First-principles data

D019 Al3Y (P63/mmc)
functional: LAK
N(E) within ~0.4 eV of EF: 0.300 states/eV per atom

InAlO3 (Pnma)
functional: HSE06 hybrid DFT
a: 5.229 Å
length of lattice vector b: 7.388 Å
unit-cell edge length c: 5.042 Å
ρ: 6.473 g/cm3
average distance from each atom to its closest neighbor: 1.954 Å
minimum distance between any two atoms: 1.903 Å

Fe8Si (I4/mmm)
functional: DFT (PBEsol)
remark: doubtful
lowest optical-branch frequency at the BZ center (negative for an imaginary mode): 180.4 1/cm

Ga2GeO5 (Pnnm), tungsten-on-germanium substitution, 1 in every 4 substituted
functional: DFT (PBEsol)
remark: doubtful: the moment doesn't fit the electron count, so bands are partly filled on this k-mesh
total spin moment per cell: 1.611 μ_B
largest atomic spin magnetic moment: 0.669 μ_B

Y2Pd2In (P4/mbm), Ni substituting for Pd, 1 in 12
functional: vdW-DF-cx
N(E) within ~0.4 eV of EF: 0.610 states/eV per atom

La6RuSn2 (P-62m), (10-10) facet, 21.8 Å thin film
functional: HSE06 hybrid DFT
N(E) within ~0.2 eV of EF: 0.800 states/eV per atom

GeNiPd (P4/nmm), iron-on-nickel substitution, 12.5% Fe doping
functional: OFR2
N(E) within ~0.4 eV of EF: 0.366 states/eV per atom

Cu2MoNi3Ru2 (Pmm2)
functional: PET-OMat-S (machine-learned potential)
formation energy from the elements: 0.14 eV atom⁻¹

half-Heusler TiNiGe (F-43m), (110) surface, 7.9 Å film
functional: MACE-MPA-0 (machine-learned potential)
surface formation energy: 1.82 J m-2

Al4CoRh3 (P4/mmm)
functional: r2SCAN meta-GGA
reflectance at 589 nm: 48.61 %
refractive index at a wavelength of 589 nm: 2.722
589 nm extinction coefficient: 2.708
refractive index at a wavelength of 193 nm: 2.606
193 nm extinction coefficient: 1.615

CSi (R3m), 2D sheet, thickness of 3 layers
functional: r2SCAN+rVV10
electron effective mass m*: 0.42 m_e

BiPdPt8Sc2 (Cm), small pair separation
functional: HSE06 hybrid DFT
remark: doubtful: it includes the strain energy of another functional's geometry
E(pair) − E(isolated defects): -0.295 eV

Br2CoO2Sr2 (I4/mmm), chlorine-on-oxygen substitution, 1 in every 10 substituted
functional: DFT-LDA
N(E) within ~0.4 eV of EF: 0.599 states/eV per atom
spin polarisation near the Fermi level: -85.10 %
total spin moment per cell: 11.35 μ_B
largest atomic spin magnetic moment: 1.986 μ_B

Nb3W (R-3m)
functional: SCAN+rVV10
N(E) within ~0.2 eV of EF: 1.122 states/eV per atom
average Fermi velocity: 5.640 10⁵ m/s

AlHf2Ni4Zn (P-3m1), (10-10) facet, 3.5 Å thin film
functional: r2SCAN meta-GGA
average distance from each atom to its closest neighbor: 2.377 Å
geometric slab thickness excluding atomic radii: 2.176 Å
minimum distance between any two atoms: 2.350 Å

Ga3NbTi4 (I4/mcm), (1 0 1) facet, 11.2 Å thin film
functional: HSE06 hybrid DFT
net spin moment: 0.46 Bohr magnetons per atom

AgSn5 (Cmmm), (0 1 0) facet, 22.0 Å thin film
functional: DFT-LDA
E_vac − EF: 4.31 eV

Al6As5Sb (Pmm2), Ge substituting for Al (site 1 of 4), 1 in 12
functional: DFT-LDA
calculated largest gap near EF: 0.379 eV
calculated HOMO-LUMO gap: 0.000 eV

PtAu4 (I4/m)
functional: DFT (PBEsol)
volume: 16.6 A^3/atom

BPd3 (Pnma), silver-on-palladium substitution (14-fold site), 4.17% Ag doping
functional: r2SCAN meta-GGA
N(E) within ~0.4 eV of EF: 0.350 states/eV per atom

Mg3Au2In2Ge2 (Cm)
functional: DFT-LDA
N(E) within ~0.4 eV of EF: 0.310 states/eV per atom

Sc2Pd9Te (P4/mmm)
functional: SevenNet-0 (machine-learned potential)
Hill shear modulus: 19.74 GPa
polycrystalline Young's modulus (Hill): 56.43 GPa
elastic stiffness c11: 168.6 GPa
elastic stiffness c12: 117.6 GPa
elastic stiffness c13: 113.3 GPa
elastic stiffness c33: 170.7 GPa

GeI2Sr4Te (P2/m), neutral antisite tellurium on the strontium sublattice (next to 2 Ge, 3 I and 1 Te), 32 atoms per supercell
functional: r2SCAN meta-GGA
avg. 1NN radial relaxation around the defect (+ outward, − inward): 0.160 Å
maximum host-atom displacement: 0.347 Å

B4C4LaLu (P4/m)
functional: PBEsol+D3(BJ)
remark: doubtful: it includes the strain energy of another functional's geometry
E_mix (ref. LuB2C2 and LaB2C2, both P4/mbm): 33.60 meV/atom